| crystal | symmetry | case | functional | remark | surface energy [J/m2] |
|---|---|---|---|---|---|
| Ni<sub>2</sub>SnSb (nickel tin antimonide) | P-6m2 | (11-20) slab, slab thickness = 5.9 Å | HSE12s | doubtful: it includes the strain energy of another functional's geometry | 1.2 |